With r²SCAN+rVV10, we obtain for a surface Si atom (bonded to 4 Ni and Si, and to C of the adsorbate; level with the adsorbate-free surface's top heavy atom) beside intact adsorbed COS on clean NiSi(010) slab (Miller indices referred to the Pnma cell with b shortest) (adsorbed at a surface density of 0.89 × 10¹⁴ per cm²) (remark: the thin slab distorts; the surface is metastable, as it has a lower form) a smallest bond length d(Si–Ni) of 2.25 Å, a maximum bond distance r_max(Si–Ni) of 2.39 Å, an internuclear distance of the silicon-silicon bond of 2.52 Å and an interatomic distance of the Si-C bond (substrate to adsorbate) of 1.90 Å.